First-principles data

amorphous Al2O3 with 7.2 OH per nm², H2 adsorbed on a full inhibitor layer of (dimethylamino)trimethylsilane (bound by SiMe3(NMe2) + H* → SiC3H9* + C2H7N; 2.7 per nm²), 1.11 nm² cell by r2SCAN+rVV10 (remark: one patch of a glass that a learned potential made; the slab has a lower form) => shortest distance from the molecule's H to the surface's H 2.19 Å, net Bader charge of the adsorbed molecule 0.00 e